DFT results

B-doped monoclinic Hf₀.₅Zr₀.₅O₂ (P21/c) with B on 6.25% of cation sites and charge-compensating vacancies on 1.56% of O sites, relaxed lattice parameters and positions (zero stress), one Hf₁₅Zr₁₅B₂O₆₃ SQS, no configurational averaging by HSE06 hybrid DFT (remark: not checked against measurements) -> calculated band gap (counting any defect levels) 5.48 eV
La₃HfBi₅ (space group P6₃/mcm), geometry optimized at the r²SCAN level by r2SCAN + Boltzmann transport with a constant relaxation time (remark: this method missed its lab check on Hall coefficients for a constant mean free path; without dispersion, so weakly bound layers or chains may lie too far apart; so anisotropic that a polycrystal's value can lie far from the mean) -> low-field Hall coefficient R0 for H ∥ a at T = 295 K 9.94 ×10⁻¹⁰ m³/C, ordinary Hall resistivity per unit field ρH/B at 295 K for weak B along c (negative for electron-like conduction) -7.17 ×10⁻¹⁰ m³/C, directionally averaged low-field Hall coefficient R0 at T = 295 K 4.24 ×10⁻¹⁰ m³/C
sinoite (Si₂N₂O), Zn dopant on a Si site, total magnetic moment 2 μB for q = 0 and 1 μB for q = -1, metastable configuration at q = -1 by r2SCAN meta-GGA (remark: this method missed its lab check) -> E(0/−1) - E_VBM 0.69 eV, E_CBM - E(0/−1) 4.94 eV
a-Si₃N₄ surface at coverages of 4.3 nm⁻² for NH₂ and 4.3 nm⁻² for NH, etch step (*N)3Si(NH2) + H2O(g) → (*N)2Si(NH2)(OH) + *NH (H2O breaking the Si-N back bond), at the Si atom initially coordinated to four N atoms at 1.72, 1.75, 1.77 and 1.77 Å, breaking the 1.77 Å bond, 1.16 nm² supercell by r2SCAN+rVV10 (remark: its edge-sharing tetrahedra may be unusually reactive; one patch of a glass that a learned potential made; one site of one small amorphous model; the surface is metastable, as it has a lower form) -> change in zero-point energy from the separated reactants to the product 0.15 eV
hydrolysis of the Si–N bond in the silicon nitride cluster model Si(NH₂)F₂-N(SiH₃)₂ by water in aqueous solution, associative reaction in pure water with 3 more waters included explicitly by r2SCAN-D4/SMD//B3LYP-D4 (remark: this method missed its lab check; probably overstates the barrier, as another protonated group would leave first; ωB97M-V's Si-N barriers are far below those from measured etch rates) -> Δ‡G at 25 °C (greatest increase from the reactants or any preceding local minimum) 35.0 kJ/mol, log10 of the per-bond transition state theory rate in s⁻¹ at 25 °C in pure H2O 6.7
tBuOH adsorbed on Ru(0001), with a quarter layer of O in hcp hollows (2×2), intact molecule, surface coverage 0.99 nm^-2 by r2SCAN+rVV10 -> min. d(O–Ru), adsorbate O to surface Ru 2.23 Å, minimum H···O distance of the O–H···O hydrogen bonds donated by the adsorbate 2.01 Å, largest adsorption-induced change in C-O bond length 0.039 Å, largest adsorption-induced change in O-H bond length 0.011 Å
OH-terminated amorphous Al₂O₃ (7.2 OH nm⁻²), reaction PhPO3H2 → PC6H6O3* + H* (PhPO3H2 = phenylphosphonic acid), lateral cell area: 1.11 nm² by optB88-vdW//r2SCAN+rVV10 (remark: not checked against measurements; one patch of a glass that a learned potential made; the slab has a lower form) -> ΔE_rxn (separated reactants → adsorbed products) -2.66 eV
a vacancy of Mo in amorphous MoN, mean over sites by r2SCAN meta-GGA (remark: not checked against measurements; a learned potential made the glass; sites were chosen for an easy hop of the host's atom) -> vacancy-mediated migration barrier of an adjacent Mo atom into the empty site 1.27 eV
HF adsorbed on Mo/Si-terminated tetragonal MoSi2(110) by RPBE//rev-vdW-DF2 (remark: the same calculation in rev-vdW-DF2 missed its lab check) -> ΔE_ads (negative for stable adsorption) -0.08 eV
low-density a-InGaZnO₄ model with ρ = 5.24 g·cm⁻³, O vacancy holding one H (charge 0; as H on metal; the missing O was bonded to 1 In, 1 Ga and 1 Zn; nearest metals Zn at 1.9 Å, In at 2.3 Å, Ga at 3.2 Å, In at 3.7 Å and In at 3.8 Å) by LAK on r2SCAN geometries (remark: not checked against measurements; a learned potential made the glass; it may ionize in a larger cell; this form is never the stable one in HSE06) -> overall ESR hyperfine broadening from In, Ga and H nuclei (standard deviation σ) 319.9 mT, rms width of the whole ESR spectrum from In, Ga and H hyperfine coupling with the dominant nucleus omitted 90.5 mT, spin delocalization (participation ratio, fraction of the ~170-atom cell) 0.115
Si-site vacancy near SiO₂ on Si(001), model #3, d = 3.3 Å into Si from interface 2, 4 bonded Si neighbours by r2SCAN meta-GGA (remark: one site in one model; shallow levels aren't counted; a nearby site is lower; a lower state of another sort isn't counted; the defect moves or rebonds away from this site; includes a wider rearrangement of the stack) -> stable charge state at the Si VBM 0.00 e, q(EF = EC), Si -2 e
gaseous SnMe2Et⁻, singlet, anion of: ethyldimethyltin by ωB97X-D3(BJ) -> ZPE 3.644 eV
Mo (space group Im3̄m), scandium on the molybdenum sublattice at the γus configuration for (110) slip by 1/2[11̄1] by r2SCAN meta-GGA (remark: not checked against measurements) -> ΔE_seg (site adjacent to the fault plane, nearest position, negative = segregation favored) -0.255 eV, change in fault energy per 1% of sites, estimated for a dilute random solid solution -4.9 mJ/m²
interstitial copper impurity in amorphous hydrogenated carbon (a-C:H, 36% H), Fermi level at the middle of the band gap by r2SCAN+rVV10 on r2SCAN geometries (remark: not checked against measurements; the glass is a bond-switching model) -> preferred charge state 0.00 e
reaction SbI₂⁺(g) → SbI(g) + I⁺(g) by ωB97M-V//ωB97X-D3(BJ) (remark: not checked against measurements) -> ΔE_diss(0 K) 4.37 eV
acid hydrolysis of the Ga–P bond in the GaP cluster model Ga(OH)₂(H₂O)-PH₂ by aqueous H₃O⁺, 1 further explicit water, etchant at 1 mol/L, hydrolysis by ωB97M-V/SMD//B3LYP-D4 (remark: this method missed its lab check; includes the metal's uptake of water; the metal may hold too few waters; with so few waters the separated reactants lie too high, so the etchant seems too reactive) -> relative Gibbs energy of the pre-reactive complex (25 °C, separated reactants as zero) -24.6 kJ/mol, Gibbs free energy of the first transition state (H transfer) relative to the separated reactants at 25 °C 41.9 kJ/mol, free-energy change at 25 °C from the separated reactants to the intermediate with the bond unbroken and no new group besides water on the metal -6.2 kJ/mol, product-complex free energy at 25 °C, referenced to the free reactants -11.1 kJ/mol
amorphous mixed oxide of indium, gallium and zinc in the atomic proportions 2:3:1, O atom (bonded to 2 In and 2 Ga at 1.92 to 2.36 Å), undefected host, quenched structure no. 1 by LAK on r2SCAN geometries (remark: such values missed their lab check; a learned potential made the glass) -> ¹⁷O C_Q 2.33 MHz
amorphous In-Ga-Zn oxide (In:Ga:Zn = 1:1:4), Zn atom (bonded to 3 O; to 4 O without the defect; 1.52 Å from the defect) at an O vacancy (charge 0; the missing O was bonded to 1 Ga and 3 Zn; nearest metals Zn at 1.5 Å, Ga at 1.6 Å, Zn at 2.2 Å, Zn at 2.6 Å and Zn at 2.8 Å) by r2SCAN meta-GGA (remark: not checked against measurements; a learned potential made the glass; includes a lasting rearrangement of the glass; with the core hole its sign may differ) -> Zn 1s XPS binding energy shift (initial-state approximation) referenced to the mean of all Zn sites in the defect-free film 0.61 eV, defect-induced initial-state shift in the Zn 1s binding energy of the same atom 0.66 eV
near-interface oxygen vacancy in a-Al₂O₃/a-In₃GaZn₂O₈, 1.4 Å into the amorphous Al2O3 from interface 2, total charge 0, reaction: the O vacancy + H2 → 2 H on its cations by HSE06 + transition-state theory with a kT/h prefactor (remark: one path at one site in one model; the reactants have a lower arrangement; not checked against measurements) -> order of magnitude, log10(k/s⁻¹), of the forward rate with zero-point vibrational energy correction at 125 °C 3.8, order of magnitude, log10(k/s⁻¹), of the forward rate with zero-point vibrational energy correction at 400 °C 7.7
clean Si(001)-(2×1) surface with rebonded SB step edges, reaction SiH3CH3(g) → SiH2CH3* + H* (dissociative adsorption) at two neighbouring rebonded atoms at a step's foot (bare Si and bare Si), 4.73 nm² slab cell by r2SCAN+rVV10 (remark: this method missed its lab check on barriers; the steps were kept buckled, though a level form with spins is lower in some methods) -> transition state energy with respect to the isolated reactants -0.40 eV
wurtzite ZnO with 16.7% Mg on the cation sublattice, (0001) film, -1% biaxial strain, Zn₄₀Mg₈O₄₈ SQS cell, homogeneous polarization switching via the h-BN-like structure by HSE06 on r2SCAN+rVV10 geometries -> calculated band gap (at the transition state) 3.28 eV
BAs (space group F-43m), intrinsic stacking fault on (111) by r2SCAN meta-GGA -> planar fault energy 58.8 mJ/m², unrelaxed fault energy 67.4 mJ/m²
zinc blende GaN with Mg on 8.33% of the cation sites and Nb on 4.17% of the cation sites, stress-free, one quasi-random Ga42Mg4Nb2N48 cell by r2SCAN+rVV10 (remark: not checked against measurements) -> energy above the wurtzite phase 54.4 meV per formula unit
Ge-substituted anatase TiO₂ (2 Ge on Ti sites per 8 formula units), one quasi-random arrangement, no external stress, C2/m space group, axes of the anatase parent cell with a ≤ b, single-domain fixed-cell response at 0 K by DFT-LDA (remark: the same calculation in r2SCAN+rVV10 missed its lab check) -> effective dielectric constant along the b axis over a ±1 MV/cm field range 32.7, ΔPb from 0 to 1 MV/cm (E ∥ b) 2.81 μC/cm2, stored energy density ∫E dP from 0 to 1 MV/cm along b 1.40 J/cm³
monoclinic (P21/c) HfO2 with N on 3.12% of the anion sites and compensating vacancies on 1.56% of the O sites, stress-free, Hf32O61N2 cell by HSE06 on r2SCAN+rVV10 geometries (remark: not checked against measurements) -> relative energy with respect to the ferroelectric Pca2_1 phase -78.5 meV per formula unit
gaseous SiI, name: iodosilylidyne radical by r2SCAN-D4//ωB97X-D3(BJ) -> first adiabatic ionization energy 7.35 eV
reaction 3 Rh(Me-amd)(CO)2(g) + 4 SiH4(g) → Rh3Si4(s) + 9/4 HMe-amd(g) + 3/4 CH3NCCH2(g) + 3/4 HCN(g) + 6 CO(g) + 8 H2(g), HMe-amd: N,N'-dimethylacetamidine, Me-amd: N,N'-dimethylacetamidinate by ωB97M-V with measured sublimation enthalpies and rev-vdW-DF2's formation energy of the solid (remark: this method missed its lab check) -> heat of reaction at 298 K (ΔH) -3.93 eV
single Mn atom on freestanding monolayer h-BN with one N vacancy by r2SCAN+rVV10 (remark: this method missed its lab check) -> adsorption energy at the most stable site, relative to the isolated atom (positive = bound) 2.53 eV, adsorption energy at the most stable site relative to bulk Mn, negative if more stable than the bulk 0.93 eV, energy relative to an adatom on the pristine sheet at its deepest site -2.36 eV
SiO₂(101) surface (α-cristobalite) bearing 4.9 OH/nm² as single silanols, reaction O-H* + B(OEt)3 → O-B(OEt)2* + EtOH (first ligand exchange), 1.63 nm² slab cell by r2SCAN+rVV10 (remark: not checked against measurements) -> ΔE_ads before reaction (negative if bound) -1.09 eV, ΔE_rxn from the separated reactants to the separated products -0.35 eV, best-site reaction energy including product desorption, from separated reactants to separated products (best of the sites found) -0.51 eV, pre-desorption reaction energy, from separated reactants to adsorbed products -1.01 eV, energy required to desorb the gaseous product 0.65 eV
vacuum-separated Hf₀.₅Zr₀.₅O₂ (001) slab containing 2 cation planes and constructed from the tetragonal structure (space group P42/nmc), indexed on a 3.6 × 3.6 × 5.2 Å cell, Hf and Zr in alternate planes, in-plane lattice relaxed, with areas as cut, bare, held to its symmetry by r2SCAN+rVV10 (remark: not checked against measurements; keeps its phase only while its symmetry is held) -> mean d(M–O_2c) at the surface 1.96 Å, mean QTAIM charge of surface O with 2 nearest-neighbour cations -1.22 e, mean d(M–O_4c) at the surface 2.22 Å, mean QTAIM charge of surface O with 4 nearest-neighbour cations -1.38 e
Pd₂Si (space group P6̄2m), (101̄0)-oriented surface, outer planes as cut: Si/Pd/Pd/Si at depths of 0.0/0.3/1.5/1.9 Å by rev-vdW-DF2 (remark: not checked against measurements) -> specific surface energy (at mid-range chemical potentials) 2.12 J m-2, specific surface energy (Si-poor limit) 2.34 J m-2, specific surface energy (Si-rich limit) 1.89 J m-2
InAs (space group F4̄3m), He interstitial at the (111) coherent twin boundary, twinned by rotation, not reflection, net charge 0 by PBEsol on r2SCAN geometries (remark: not checked against measurements) -> E_seg at the most favorable fault site, negative for attraction to the fault -0.160 eV